Al3Sc [#221] (L1_2 structure, at 4 GPa hydrostatic pressure, shear on (111) along [11-2], other stresses relaxed, stress and strain measured from the pressurized state) was studied in r²SCAN, where its length of the most stretched Al–Sc bond at 0% shear strain equals 2.850 Å, its length of the most stretched Al–Sc bond at 1.4% shear strain equals 2.868 Å, its length of the most stretched Al–Sc bond at 3.5% shear strain equals 2.898 Å, its length of the most stretched Al–Sc bond at 7% shear strain equals 2.952 Å, its length of the most stretched Al–Sc bond at 10.5% shear strain equals 3.011 Å and its length of the most stretched Al–Sc bond at 14% shear strain equals 3.078 Å.